Computed values

CaTiN2 in Pmmn / evGW0 from r2SCAN / lowest direct quasiparticle bandgap at the evGW₀ level 2.22 eV
Al3CrO6 in R-3c, substrate: sapphire(0001) / r2SCAN+U / in-plane strain ε at the optimal simple epitaxial match with sapphire(0001) 1.3 % / misfit strain for the best symmetry-preserving match to sapphire(0001) 1.3 % / in-plane strain ε at the optimal simple symmetry-retaining epitaxial match with sapphire(0001) 1.3 % / minimal coincident interface area (MCIA) with sapphire(0001) within 2% strain 78 Å²
Au2V2F15 in C2/m / r2SCAN+U (remark: the magnetic order is undecided) / total magnetic moment per atom 0.05 μB per atom
RbBiSnSe3 in R3m / r2SCAN+rVV10 / energy relative to competing phases 30 meV per atom
LuHfNbO6 in Pc / HSE06 with spin-orbit coupling / calculated Eg 4.98 eV
Na2PbHfSi2O8 in P-3m1 / HSE06 / volume 12.8 Å3/atom
MnFeSe2 in P-4m2 / r2SCAN / mass density 4.73 g cm⁻³ / energy relative to competing phases 84 meV per atom / crystal binding energy relative to isolated atoms 3.83 eV per atom
Ca3La3Tl2N2 in Cmmm / PBE / mass density 6.27 g cm⁻³ / energy relative to competing phases -20 meV per atom / crystal binding energy relative to isolated atoms 4.07 eV per atom / total DOS at the Fermi energy 0.59 per eV per atom